Calculated properties

Within DFT (PBE), Bi substituting for Te (6-fold site) in a sheet of Sb2Te3 (under -0.5% of biaxial strain in its plane, 16.7% Bi) is found to have an electron work function of 4.79 eV. Within DFT (PBEsol), a (1 0 0)-oriented surface of FeB-type TiSi (9.8 Å film) is found to have an electron work function of 3.04 eV. KMgZn3AsO3 (space group Amm2) was studied in DFT (PBE), where its average volume per atom equals 17.3 Å³/atom. Within DFT (PBE), a (11-20)-oriented surface of rhombohedral InAlAsSb (space group R3m, #160) (4.4 Å film) is found to have an EA of 3.68 eV. Within DFT (PBE), a nanosheet of HfSnSe4 is found to have an electron work function of 5.85 eV. A nanosheet of hexagonal MoSeTe (space group P6_3mc, #186) (2 layers) was studied in MACE-MPA-0+D3(BJ) (machine-learned potential), where its cleaving energy equals 0.61 J/m2. monoclinic ordered Sc0.6In0.4N (space group C2/m, #12) was studied in DFT (PBEsol), where its shortest interatomic distance d_min equals 2.197 Å. A (1 1 0)-oriented surface of B1 PbS (8.5 Å film) was studied in WC, where its EA equals 3.24 eV. Measurements on PbS (Fm-3m) find an electron affinity of 4.6 eV (300 K).